Simulation summary

amorphous Si3N4 with 4.3 NH2 and 4.3 NH per nm², carrying the product of N-H* + Ru(EtCp)2 → N-Ru(EtCp)* + EtCpH, reaction Ru(EtCp)* + H2 → RuH* + EtCpH, A = 1.16 nm², P = 10 Pa
functional: transition-state theory on HSE06-D3(BJ)//r²SCAN+rVV10
remark: not checked against measurements; its edge-sharing tetrahedra may be unusually reactive; one patch of a glass that a learned potential made; the precursor's own reaction is doubtful; the slab has a lower form; with estimated vibrations
log10 of the first-order rate constant for reaction of the adsorbed species, in s⁻¹, at 250 °C: 1.5

a-HfO$_{2}$ with an OH site density of 6.7 sites/nm², reaction O-H* + HfCp2Cl2 → O-Hf(C5H5)Cl2* + CpH (HfCp2Cl2 = dichlorobis(cyclopentadienyl)hafnium) at a full inhibitor layer of aniline (bound by aniline + OH* → C6H6N* + H2O; 4.2 per nm²), A = 1.19 nm², P = 10 Pa
functional: transition-state theory on ωB97M-V//r²SCAN+rVV10
remark: not checked against measurements; from a constrained structure, not a true saddle; one patch of a glass that a learned potential made; with estimated vibrations
log10 of the first-order rate constant for reaction of the adsorbed species, in s⁻¹, at 250 °C: -42.2

a-SiO$_{2}$ with an OH site density of 4.1 sites/nm², reaction O-[C6H15Si]* + HfCl4 → O-HfCl3* + [C6H15Si]Cl at a full inhibitor layer of butyl(dimethylamino)dimethylsilane (bound by SiMe2(nBu)(NMe2) + H* → SiC6H15* + C2H7N; 2.1 per nm²), less one molecule per cell,, A = 1.45 nm², P = 10 Pa
functional: transition-state theory on optB88-vdW//r²SCAN+rVV10
remark: not checked against measurements; one patch of a glass that a learned potential made; the slab has a lower form; with estimated vibrations
log10 of the first-order rate constant for reaction of the adsorbed species, in s⁻¹, at 250 °C: -2.1

a-Al$_{2}$O$_{3}$ with an OH site density of 7.2 sites/nm², reaction O-H* + Mo(MeCp)(CO)2(NO) → O-Mo(CO)2(NO)* + MeCpH (Mo(MeCp)(CO)2(NO) = dicarbonyl(methylcyclopentadienyl)(nitrosyl)molybdenum) at a full inhibitor layer of acetic acid (bound by AcOH + OH* → C2H3O2* + H2O; 5.4 per nm²), A = 1.11 nm², P = 10 Pa
functional: transition-state theory on optB88-vdW//r²SCAN+rVV10
remark: not checked against measurements; one patch of a glass that a learned potential made; the reference layer relaxed to a lower form; the slab has a lower form; with estimated vibrations
log10 of the first-order rate constant for reaction of the adsorbed species, in s⁻¹, at 250 °C: -16.0

bare W(110), reaction Ru(tmm)(CO)3 → Ru(tmm)(CO)2* + CO* (Ru(tmm)(CO)3 = tricarbonyl(trimethylenemethane)ruthenium) at a full inhibitor layer of acetic acid (bound by AcOH → C2H3O2* + ½ H2; 7.4 per nm²), 1.48 nm² cell, gas at 10 Pa
functional: transition-state theory on optB88-vdW//r²SCAN+rVV10
remark: not checked against measurements; from a constrained structure, not a true saddle; with estimated vibrations
log10 of the first-order rate constant for reaction of the adsorbed species, in s⁻¹, at 250 °C: -56.9

clean Cu(111) surface, reaction Ta(NMe2)5 → Ta(NMe2)4* + NMe2* (Ta(NMe2)5 = pentakis(dimethylamido)tantalum) at a full inhibitor layer of acetylacetone (enol) (bound by Hacac → C5H7O2* + ½ H2; 2.7 per nm²), A = 1.48 nm², P = 10 Pa
functional: transition-state theory on rev-vdW-DF2//r²SCAN+rVV10
remark: not checked against measurements; an unconfirmed saddle; the inhibitors move aside, over an unknown barrier; with estimated vibrations
log10 of the first-order rate constant for reaction of the adsorbed species, in s⁻¹, at 250 °C: -7.0

clean Ru(0001) surface, reaction HfCp(NMe2)3 → Hf(C5H5)(NMe2)2* + NMe2* (HfCp(NMe2)3 = (cyclopentadienyl)tris(dimethylamido)hafnium) at a full inhibitor layer of 1-hexyne (bound by BuCCH → C6H9* + ½ H2; 6.3 per nm²), A = 1.57 nm², P = 10 Pa
functional: transition-state theory on rev-vdW-DF2//r²SCAN+rVV10
remark: not checked against measurements; a surface atom is drawn up, over an unknown barrier; from a constrained structure, not a true saddle; with estimated vibrations
log10 of the first-order rate constant for reaction of the adsorbed species, in s⁻¹, at 250 °C: -84.8

amorphous TiO2 with 4.1 OH per nm², reaction O-H* + HfCp(OMe)3 → O-Hf(OMe)3* + CpH (HfCp(OMe)3 = (cyclopentadienyl)trimethoxohafnium), 1.46 nm² cell, gas at 10 Pa
functional: transition-state theory on optB88-vdW//r²SCAN+rVV10
remark: r2SCAN+rVV10 missed its lab check on sticking probabilities; a higher saddle may lie on the way; one patch of a glass that a learned potential made; with estimated vibrations
log10 of the first-order rate constant for reaction of the adsorbed species, in s⁻¹, at 250 °C: 5.6

clean Co(0001) surface, reaction [C2H3O2]* + Hf(NMe2)4 → NMe2* + [C2H3O2]Hf(NMe2)3* (Hf(NMe2)4 = tetrakis(dimethylamido)hafnium) at a full inhibitor layer of acetic acid (bound by AcOH → C2H3O2* + ½ H2; 6.8 per nm²), A = 1.47 nm², P = 10 Pa
functional: transition-state theory on optB88-vdW//r²SCAN+rVV10
remark: not checked against measurements; from a constrained structure, not a true saddle; with estimated vibrations
log10 of the first-order rate constant for reaction of the adsorbed species, in s⁻¹, at 250 °C: -19.8

W native oxide, modeled as a-WO$_{3}$ with 4.1 OH/nm², reaction C3H9OSi* + H2 → C3H10OSi + H* at a full inhibitor layer of (dimethylamino)trimethylsilane (bound by SiMe3(NMe2) + H* → SiC3H9* + C2H7N; 2.7 per nm²), A = 1.46 nm², P = 10 Pa
functional: transition-state theory on rev-vdW-DF2//r²SCAN+rVV10
remark: r2SCAN+rVV10 missed its lab check on layers' densities and losses; one patch of a glass that a learned potential made; with estimated vibrations
log10 of the first-order rate constant for reaction of the adsorbed species, in s⁻¹, at 250 °C: -11.9

bare TiN(100), reaction SiMe3(NEt2) → SiMe3* + NEt2* (SiMe3(NEt2) = (diethylamino)trimethylsilane), 1.16 nm² cell, gas at 10 Pa
functional: transition-state theory on rev-vdW-DF2//r²SCAN+rVV10
remark: this method missed its lab check on sticking probabilities; with estimated vibrations
log10 of the first-order rate constant for reaction of the adsorbed species, in s⁻¹, at 250 °C: -1.0

(0001) surface of wurtzite CoO bearing 5.7 bridging OH groups per square nanometre, representing cobalt native oxide, reaction Ru(tmm)(CO)3 → Ru(tmm)(CO)2* + CO (Ru(tmm)(CO)3 = tricarbonyl(trimethylenemethane)ruthenium) at a full inhibitor layer of acetic acid (bound by AcOH + OH* → C2H3O2* + H2O; 5.7 per nm²), A = 1.40 nm², P = 10 Pa
functional: transition-state theory on optB88-vdW//r²SCAN+rVV10
remark: not checked against measurements; from a constrained structure, not a true saddle; this method nearly closes the oxide's gap; with estimated vibrations
log10 of the first-order rate constant for reaction of the adsorbed species, in s⁻¹, at 250 °C: -37.5

amorphous Ta2O5 with 4.7 OH per nm², reaction Ru(tmm)(CO)3 → Ru(tmm)(CO)2* + CO (Ru(tmm)(CO)3 = tricarbonyl(trimethylenemethane)ruthenium) at a full inhibitor layer of trimethoxy(propyl)silane (bound by Si(nPr)(OMe)3 + H* → SiC5H13O2* + CH4O; 1.6 per nm²), less one molecule per cell,, 1.27 nm² cell, gas at 10 Pa
functional: transition-state theory on optB88-vdW//r²SCAN+rVV10
remark: not checked against measurements; an unconfirmed saddle; one patch of a glass that a learned potential made; the slab has a lower form; with estimated vibrations
log10 of the first-order rate constant for reaction of the adsorbed species, in s⁻¹, at 250 °C: -1.6

Si(100)-(2×1):H with one H per dimer atom, reaction SiHCl3 → SiHCl2* + Cl* (opening one of the surface's Si-Si bonds), A = 1.18 nm², P = 10 Pa
functional: transition-state theory on rev-vdW-DF2//r²SCAN+rVV10
remark: this method missed its lab check on sticking probabilities; a lower path may exist; with estimated vibrations
log10 of the first-order rate constant for reaction of the adsorbed species, in s⁻¹, at 250 °C: -9.5